First-principles data

rutile TiO2 supercell (16 formula units) with 1 Be and 2 Ta substituting for Ti atoms, lowest arrangement found, stress-free, space group Cm, the ideal rutile cell's axes a ≤ b by r2SCAN+rVV10 (remark: this method missed its lab check; the rutile cell is partly reconstructed; the rutile cell can't hold a distortion that may lower it; the cell is polar, so this may be a frozen ferroelectric's response; undoped rutile TiO2 comes out much too soft) -> soft-mode frequency along a 69 cm-1, soft-mode frequency along b 76 cm-1, soft-mode frequency along c 76 cm-1, soft-mode share of the ionic permittivity along a 0.20, soft-mode share of the ionic permittivity along b 0.18, soft-mode share of the ionic permittivity along c 0.33
perovskite compound SmScO3, stress-free, space group Pnma, pseudocubic axes a ≤ b ≤ c by r2SCAN+rVV10 (remark: this method missed its lab check) -> soft-mode frequency along a 144 cm-1, soft-mode frequency along b 171 cm-1, soft-mode frequency along c 171 cm-1, soft-mode share of the ionic permittivity along a 0.56, soft-mode share of the ionic permittivity along b 0.28, soft-mode share of the ionic permittivity along c 0.28
a (100) superlattice of rutile TiO2 and ZrO2, 2 and 1 cation planes in turn, stress-free, space group Pnn2, the ideal rutile cell's axes by LDA (remark: the same calculation in r2SCAN+rVV10 missed its lab check; the rutile cell can't hold a distortion that may lower it; the cell is polar, so this may be a frozen ferroelectric's response; undoped rutile TiO2 comes out much too soft) -> soft-mode frequency along a 179 cm-1, soft-mode frequency along b 139 cm-1, soft-mode frequency along c 116 cm-1, soft-mode share of the ionic permittivity along a 0.55, soft-mode share of the ionic permittivity along b 0.15, soft-mode share of the ionic permittivity along c 0.27
perovskite compound CaHfO3, (110) film at -2% biaxial strain, space group Pnma, pseudocubic axes a ≤ b by r2SCAN+rVV10 (remark: this method missed its lab check; r2SCAN+rVV10 missed a lab check of how strain shifts anatase's soft mode) -> soft-mode frequency along a 207 cm-1, soft-mode frequency along b 207 cm-1, soft-mode frequency along c 92 cm-1, soft-mode share of the ionic permittivity along a 0.20, soft-mode share of the ionic permittivity along b 0.20, soft-mode share of the ionic permittivity along c 0.10
Ta-substituted anatase TiO2 with 4 of the Ti atoms replaced and 1 removed in every 16 formula units, lowest arrangement found, stress-free, space group C2, the ideal anatase cell's axes a ≤ b by LDA (remark: the same calculation in r2SCAN+rVV10 missed its lab check; functionals disagree on whether it's polar; the cell is polar, so this may be a frozen ferroelectric's response) -> soft-mode frequency along a 107 cm-1, soft-mode frequency along b 107 cm-1, soft-mode frequency along c 314 cm-1, soft-mode share of the ionic permittivity along a 0.07, soft-mode share of the ionic permittivity along b 0.07, soft-mode share of the ionic permittivity along c 0.26
rutile cell of 8 TiO2 formula units with substitution of 2 Y for Ti and 2 Cl for O, lowest arrangement found, stress-free, space group Imma, the ideal rutile cell's axes a ≤ b by LDA (remark: the same calculation in r2SCAN+rVV10 missed its lab check; undoped rutile TiO2 comes out much too soft) -> soft-mode frequency along a 94 cm-1, soft-mode frequency along b 94 cm-1, soft-mode frequency along c 216 cm-1, soft-mode share of the ionic permittivity along a 0.13, soft-mode share of the ionic permittivity along b 0.13, soft-mode share of the ionic permittivity along c 0.13
perovskite SrTiO3 with 1 La for Sr and 1 Al for Ti in 4 formula units, lowest arrangement found, (001) film clamped to the lattice of SrMoO3, space group P1, pseudocubic axes a ≤ b by LDA (remark: the same calculation in r2SCAN+rVV10 missed its lab check; for one orientation of the dopants; the cell is polar, so this may be a frozen ferroelectric's response; r2SCAN+rVV10 missed a lab check of how strain shifts anatase's soft mode; omits the quantum motion that keeps real SrTiO3 non-polar) -> soft-mode frequency along a 87 cm-1, soft-mode frequency along b 36 cm-1, soft-mode frequency along c 139 cm-1, soft-mode share of the ionic permittivity along a 0.31, soft-mode share of the ionic permittivity along b 0.38, soft-mode share of the ionic permittivity along c 0.17
TiO2 in the rutile structure with La on 2 of the Ti sites and 1 O site left vacant in 12 formula units, lowest arrangement found, stress-free, space group P1, the ideal rutile cell's axes a ≤ b by LDA (remark: the same calculation in r2SCAN+rVV10 missed its lab check; the rutile cell is probably only metastable; the rutile cell is partly reconstructed; the rutile cell can't hold a distortion that may lower it; the cell is polar, so this may be a frozen ferroelectric's response; undoped rutile TiO2 comes out much too soft) -> soft-mode frequency along a 192 cm-1, soft-mode frequency along b 57 cm-1, soft-mode frequency along c 67 cm-1, soft-mode share of the ionic permittivity along a 0.12, soft-mode share of the ionic permittivity along b 0.13, soft-mode share of the ionic permittivity along c 0.11